Computed values

| Compound | Space group | Case | Method | Remark | Result |
|---|---|---|---|---|---|
| PZO | P4mm | - | DFT (PBEsol) | doubtful: it includes the strain energy of another functional's geometry | formation energy from the elements -2.5 eV per atom |
| YAl3B2N6 | P3m1 | - | PET-MAD-S 1.6 (machine-learned potential) | - | cell volume per atom 10 Å^3/atom |
| Cd$_2$ZnTe$_3$ | Imm2 | +1.5% strain applied along the [001] axis | optB86b-vdW | - | E(ε) − E(0) 0.548 meV atom⁻¹; uniaxial normal stress (compression negative) 0.405 GPa |
| AgMn$_2$TlO$_4$ | P6$_3$/mmc | - | PBE+U | - | magnetization M 1.0 μB/atom |